| Formula | Symmetry | Case | Method | Remark | Result |
|---|---|---|---|---|---|
| α-cristobalite SiO2(101) with 4.9 single silanols per nm² | - | reaction O-HfCl3* + AcOH → O-HfCl2(OAc)* + HCl (co-reactant's ligand exchange; following O-H* + HfCl4 → O-HfCl3* + HCl; the grafted Hf is bonded to one O and one OH of the surface), 1.63 nm² cell | r²SCAN+rVV10 | not checked against measurements | precursor-state adsorption energy before reaction (negative = bound) -1.32 eV; reaction energy ΔE, separated reactants → separated products -0.36 eV |
| (2×2)-O_fcc/Pt(111) at θ_O = 0.25 | - | surface Pt atom (bonded to O and 9 Pt, and to C of the adsorbate; 0.9 Å below the adsorbate-free surface's top heavy atom) beside the adsorbed product of the step Ru(dmbd)(CO)3 → C9H9O3Ru* + H* (Ru(dmbd)(CO)3 dissociates at a C-H bond of one of the diene's methyls; dmbd = 2,3-dimethylbutadiene), coverage 0.94 per nm² | RPBE ΔSCF on r²SCAN+rVV10 geometries | its lab check passed, but had no case like this; the program warned about the relaxation's electronic state; the product may have lower forms | Pt 4f7/2 core-level binding energy (CLBE, Fermi-level reference, aligned to one measured peak) 71.75 eV; Pt 4f7/2 CLS relative to the substrate component 0.69 eV |
| Mg substituting for Ru at the coincidence interface of RuAl(110) with Ti-terminated TiN(111) | - | most stable site, one solute atom per 1.64 nm², matched at 13:21 surface cells, rotated by 11.3°, TiN strained by 1.7% and -1.2% | r2SCAN | an idealized interface, with no sites tried inside the TiN | distance from the Mg solute to the nearest Al atom 2.69 angstrom; distance from the Mg solute to the nearest Ru atom 2.84 angstrom; Bader charge of the Mg solute 1.57 e; Mg solute Voronoi volume 14.8 Å³ |
| TiSi | Pnma | Li migration by the vacancy mechanism, on Si's site, paired with a vacancy of Si, axes b < c < a | optB86b-vdW on r²SCAN geometries | not checked against measurements; activation energies built on it missed their lab check | migration energy along [010] 2.31 eV; upper bound on the migration barrier within the (001) plane 2.76 eV; upper bound on the migration barrier for three-dimensional diffusion 2.87 eV; energy of the highest solute–vacancy exchange transition state above the lowest-energy solute–vacancy pair 2.31 eV |
| GaN | P63mc, no. 186 | recoiling Ga atom, wurtzite structure, bonded to 4 N, 192-atom cell at 0 K, kicked about 3° off the line of one of its bonds, towards that neighbour, 3° from pointing at a bonded neighbour, 108° from the c axis, on a line that passes 0.1 Å from the N atom 1.9 Å ahead, one trajectory after a recoil of 27.1 eV | RPBE on r²SCAN geometries | not checked against measurements | maximum potential energy along the trajectory relative to the perfect crystal 21.85 eV |
| HfSiO4 | I41/amd, no. 141 | copper replacing silicon (Cu_Si) | HSE06 | this method missed its lab check on levels | full width at half maximum of the emission band at room temperature for electron capture at charge -1 0.74 eV |
| a-InGaZnO (In:Ga:Zn = 1:1:2) | - | Zn atom (bonded to 4 O; 2.62 Å from the defect) at interstitial H (charge -1; as H on metal; nearest metals Zn at 1.6 Å, Zn at 1.9 Å, Ga at 2.5 Å, Zn at 2.6 Å and Ga at 3.0 Å) | LAK on r²SCAN geometries | such values missed their lab check; a learned potential made the glass; usually not the lowest form at this charge | ⁶⁷Zn quadrupolar coupling constant C_Q 24.8 MHz |
| gaseous Cr(C2Me2)(CO)4⁺ | - | doublet, cation of: (2-butyne)tetracarbonylchromium | r²SCAN-D4//ωB97X-D3(BJ) | - | electronic energy of the S = 3/2 state relative to the S = 1/2 state 0.79 eV |
| initially bare Si(111), with adatoms and rest atoms (2×2), then modified (added H: 2.6 per nm²) | - | recoil ejection of SiH from the surface, kick along the outward normal to the group SiH as a whole, which has 3 Si-Si bonds to the surface and whose Si lies 2.86 Å below the highest atom, 1.54 nm² cell at 0 K | r2SCAN | this method missed its lab check on differences between elements' cohesive energies | energy to remove a neutral SiH fragment to infinity without any relaxation 7.00 eV |
| SiHI2 on the Si-terminated PtSi(011) surface (axes b < a < c) with a precoverage of 5.1 F per nm² | - | 1.58 nm² cell | rev-vdW-DF2 | this method missed its lab check on clean surfaces | E_form (ref. HI(g), SiH4(g), H2(g)) -1.92 eV; ΔE_ads relative to the clean surface (positive = weaker adsorption) 0.73 eV |
| HfZrO4 | Pc | C on O's site next to Y on Hf's site, polar orthorhombic phase, Hf and Zr in alternate (001) planes, charge 0, spin 1/2, on the O site with 2 Hf and 2 Zr at a mean 2.19 Å, about C1 symmetry, nucleus: Hf with 6 O at 2.07 to 2.24 Å and 1 C at 2.41 Å, 2.41 Å from the atom with the most spin | DD-PBE0 on HSE06 geometries | this charge is never the stable one | Voronoi atomic spin population ρ 0.051 electrons |
| amorphous In-Zn oxide (In:Zn = 1:3) | - | O atom (bonded to 1 In and 3 Zn; 3.99 Å from the defect) at an O vacancy with one H 3.4 Å away (charge -1; as H on metal; the missing O was bonded to 3 In and 1 Zn; the metals nearest to the vacant site are In at 1.7 Å, Zn at 2.0 Å, Zn at 2.2 Å, Zn at 2.7 Å and Zn at 3.0 Å) | LAK on r²SCAN geometries | such values missed their lab check; a learned potential made the glass; it may ionize in a larger cell; metals trap two of the electrons, and in HSE06 such forms are almost never as stable as charge +1; the sign means little, as η is near 1 | ¹⁷O quadrupole coupling constant (C_Q) -1.26 MHz |
| bimolecular gas-phase addition step H2S + RuOF4 → Ru(OH)(SH)F4 | - | - | ωB97X-D3(BJ) | spin-contaminated | d(H–S) of the broken bond in the product 4.76 angstrom; Mayer bond order of the broken H-S bond in the product 0.00; d(Ru–S) of the new bond in the product 2.50 angstrom; product Mayer bond order for the newly created Ru–S bond 0.57; d(H–O) of the new bond in the product 0.97 angstrom; product Mayer bond order for the newly created H–O bond 0.93 |
| transition state of the gas-phase reaction Mo(cyclo[CH2CHCHCHCHCHCH])(CO)2 + Si(OH)(OSiH3)3 → MoH(OSi(OSiH3)3)(cyclo[CH2CHCHCHCHCHCH])(CO)2 | - | singlet path; second reactant: a molecular model of a lone silanol; surface modeled: silica | ωB97X-D3(BJ) | - | absolute value of the imaginary frequency 1168 1/cm; C–H bond length (additional bond between the reactants) 1.73 angstrom; order of the additional carbon-hydrogen bond between the two reacting species from Mayer analysis 0.16; net Hirshfeld charge on the first reactant moiety 0.26 e |
| rhombohedral LaAlO3 | R-3c | vacancy of O next to a vacancy of O, charge +2, atom: Al with 4 O at 1.83 to 1.91 Å, 1.9 Å from the defect | r²SCAN ΔSCF | such values missed their lab check, which had only other elements | Al 2p binding energy shift with respect to the pristine bulk -0.65 eV; Al 2p initial-state CLS vs. defect-free bulk 0.03 eV; final-state contribution to the Al 2p core-level shift relative to the perfect crystal -0.68 eV |
| amorphous In-Zn oxide (In:Zn = 5:1) | - | O atom (bonded to 4 In at 2.10 to 2.33 Å), defect-free, quenched sample 4 | HSE06 on r²SCAN geometries | such values missed their lab check; a learned potential made the glass | ¹⁷O quadrupole coupling constant (C_Q) 1.79 MHz |
| h-BN | - | boron vacancy (V_B), at the measured lattice, charge 0, spin 1/2, about C2v symmetry, nucleus: N with 3 B at 1.45 to 1.46 Å, 4.42 Å from the atom with the most spin, mean of 2 alike | r²SCAN on HSE06 geometries | may be spin-contaminated | ¹⁴N nuclear quadrupole coupling constant 0.50 MHz; Voronoi atomic spin population ρ -0.042 electrons |
| 4H-SiC | P63mc, no. 186 | chlorine replacing carbon (Cl_C), 4H polytype, hexagonal (h) C site, neutral, 1 unpaired electron, averaged over directions | HSE06 (partly with r²SCAN force constants) + T-matrix and Boltzmann transport | the same calculation in r2SCAN missed its lab check; leaves out scattering by the defect's spin or reorientation; from a small supercell, whose images affect the defect strongly | κL at room temperature with 1 × 10¹⁷ defects/cm³ 470 W/(m·K); κph (T = 300 K, n_def = 1 × 10¹⁸ cm⁻³) 460 W/(m·K); 300 K lattice thermal conductivity at a defect density of 1E19 cm-3 389 W/(m·K); lattice thermal conductivity at room temperature for a defect concentration of 1 × 10²⁰ cm⁻³ 230 W/(m·K); κph (T = 300 K, n_def = 1 × 10²¹ cm⁻³) 106 W/(m·K) |
| a Si dangling bond (backed by two O and one Si) near the interface of SiO2 on Si0.75Ge0.25(110) strained to Si | - | 1.4 Å into the amorphous SiO2 from interface 1, total charge 0, reaction: Si• + H2S → Si-SH + H | HSE06 | one path at one site in one model; the bonds that change differ from those named; the released atom ends up bonded, not free; an end point may not be fully relaxed; more than one step, with one saddle converged; not checked against measurements | ΔETS vs. DB⁰ + H2S(g) 1.06 eV |
| amorphous Ga-Zn-O with Ga:Zn = 5:1 | - | O atom (bonded to 2 Ga and 1 Zn; 3.25 Å from the defect) at interstitial H (charge -1; as a hydroxyl; nearest metals Ga at 2.3 Å, Ga at 2.3 Å, Zn at 3.0 Å, Ga at 3.0 Å and Ga at 3.1 Å) | HSE06 on r²SCAN geometries | such values missed their lab check; a learned potential made the glass; the structure isn't a minimum in HSE06; metals trap two of the electrons | ¹⁷O quadrupole coupling constant (C_Q) 5.80 MHz |
| uncovered (111) face of copper | - | surface Cu atom (bonded to 9 Cu, and to N of the adsorbate; 0.3 Å above the adsorbate-free surface's top heavy atom; Cu-Cu 2.52 to 2.71 Å, Cu-adsorbate N 2.34 Å) beside intact adsorbed W(NtBu)2(NMe2)2, coverage 0.67 per nm² | PBEsol ΔSCF on r²SCAN+rVV10 geometries | its lab check passed, but had no case like this | Cu 2p3/2 core-level binding energy (CLBE, Fermi-level reference, aligned to one measured peak) 932.53 eV; Cu 2p3/2 CLS relative to the substrate component -0.28 eV |
| the reaction Ti(N(CH3)2)3(Cp)* → Ti(N(CH3)2)3* + (Cp)* on Si-terminated C54-TiSi2(111) precovered with 8.8 Cl per nm² | - | 1.82 nm² cell | harmonic transition-state theory on rev-vdW-DF2 | this method missed its lab check on clean surfaces' barriers; the surface itself rearranges; the layer rearranges into a lower form than its reference; an adsorbed state may be short-lived; counts from the reactant's rearranged layer; may include a further rebuilding of the surface; a lower path may have been missed; may be too fast, as any rise to the separated fragments isn't counted | 200 °C forward rate constant, log10(k/s⁻¹) -4.6; 300 °C forward rate constant, log10(k/s⁻¹) -1.4; 400 °C forward rate constant, log10(k/s⁻¹) 0.8 |
| the gas-phase protolysis BH2Br + H2 → BH3 + HBr | - | - | r²SCAN-D4//ωB97X-D3(BJ) | - | heat of reaction ΔH at 298 K 84.9 kJ mol⁻¹ |
| the reaction Rh(acac)(CO)2* → Rh(acac)(CO)* + CO* on Rh(111) precovered with 11.4 Al per nm² | - | 1.57 nm² cell, acac: acetylacetonate | r²SCAN+rVV10//rev-vdW-DF2 | the same calculation in rev-vdW-DF2 missed its lab check on clean surfaces' barriers; the layer has a lower arrangement that the search missed; the surface itself rearranges; the search may have missed a lower arrangement of the layer; the slab's lower magnetic state isn't used | energy of the activated complex relative to the reactant in the gas phase -4.03 eV |